Simulation summary

| compound | functional | remark | dissociation energy D_0 [eV] |
|---|---|---|---|
| gas-phase dissociation WCp2H⁻ → WCp2⁻ + H | ωB97M-V//ωB97X-D3(BJ) | not checked against measurements | 3.14 |
| gas-phase dissociation AuCl(PMe3)⁺ → Au(PMe3) + Cl⁺ | ωB97M-V//ωB97X-D3(BJ) | not checked against measurements | 8.81 |